Simulation summary

formula, space group, method, remark, highest zone-center phonon [cm⁻¹]
Ti2CoIn, C2/m, PET-OMat-S (machine-learned potential), without LO-TO splitting, 284
Ga2BAs2Sb, "Imm2, #44", GGA-PBEsol, without LO-TO splitting, 597
Hg-Sn-Bi compound HgSnBi2, "Fm-3m, #225", PET-OMAD-S (machine-learned potential), without LO-TO splitting, 85
rubidium potassium rhodium chloride (Rb2KRhCl6), "P-3m1, #164", rev-vdW-DF2, without LO-TO splitting, 310
Pd6Ge2As, "P-62m, #189", GGA-PBEsol, without LO-TO splitting, 234
Pb3S2Br2, "C2/m, #12", MACE-MPA-0 (machine-learned potential), without LO-TO splitting, 209
RhNi2Te6, P-31m, GGA-PBEsol, without LO-TO splitting, 227
Rh-Cu compound RhCu5, "Cmmm, #65", PET-MAD-S 1.6 (machine-learned potential), without LO-TO splitting, 248
Cr-Mn-Ga compound CrMn2Ga, "P4/mmm, #123", GGA-PBEsol, doubtful; without LO-TO splitting, 283
Fe-Pd-Cu compound FePd2Cu, "P4/mmm, #123", SevenNet-0 (machine-learned potential), doubtful: it relaxed to a cell whose proportions differ from the given one's by over 8%; without LO-TO splitting, 210
manganese nitride (Mn8N), "Fm-3m, #225", GGA-PBEsol, doubtful; without LO-TO splitting, 649
Zr-Cr-Zn compound Zr2CrZn, "P4/mmm, #123", PET-OMat-S (machine-learned potential), without LO-TO splitting, 216